Calculated properties

We ran r²SCAN ΔSCF on r²SCAN+rVV10 geometries on a surface Zn atom (bonded to H and 3 O; 0.9 Å below the adsorbate-free surface's top heavy atom) beside the adsorbed product of the step SiH3* → SiH2* + H* (earlier: SiH3(NiPr2) dissociates at its bond to NiPr2) on bare wurtzite ZnO(10-10) (coverage 0.75 per nm²) (remark: its lab check passed, but had no case like this; the product may have lower forms) and found that its binding energy offset of the zinc 2p3/2 photoemission peak from the substrate's own peak is 0.54 eV, its Zn 2p3/2 CLS in the initial-state approximation, relative to the substrate peak is 0.75 eV and its ΔBE_final(Zn 2p3/2) vs. substrate peak is -0.21 eV. We ran ωB97X-D3(BJ) on the gas-phase protolysis MnCp2 + CH3SH → Mn(CH3S)Cp + CpH and found that its length of the new manganese–sulfur bond in the first reaction product is 2.26 angstrom, its Mayer bond order of the new Mn-S bond in the first product is 1.06, its partial atomic charge (Hirshfeld) on Mn in product 1 is 0.38 e, its d(H–C) of the new bond in the second product is 1.11 angstrom and its H–C Mayer bond order in the second product (new bond) is 0.92. We ran r²SCAN+rVV10 on the reaction Ge-Se + H2O → Ge-OH + H-Se of one molecule with one Ge-Se bond in GeSe (amorphous) (at one 2.47 Å bond picked as typical, with the attacked Ge bonded to 2 Se and 2 Ge, and the leaving Se to 3 Ge at angles of 111° and 116° to the bond) (remark: not checked against measurements; a learned potential made the glass) and found that its reactant complex energy with respect to the isolated molecule and the empty glass is -0.19 eV. We ran r2SCAN on an O atom (bonded to 2 In and 1 Zn; 3.94 Å from the defect) at an O vacancy (charge +2; the missing O was bonded to 2 In and 2 Zn; nearest metals Zn at 2.2 Å, In at 2.5 Å, In at 2.6 Å, Zn at 2.7 Å and Zn at 3.1 Å) in indium zinc oxide (amorphous, 1 In per 2 Zn) (remark: not checked against measurements; a learned potential made the glass; without the cell's charged background, about 0.2 eV higher per unit of positive charge; with the core hole its sign may differ) and found that its O 1s BE shift (initial state only) vs. mean O BE of the defect-free film is 0.44 eV and its initial-state O 1s core-level binding energy shift relative to the same atom in the defect-free structure is 0.10 eV.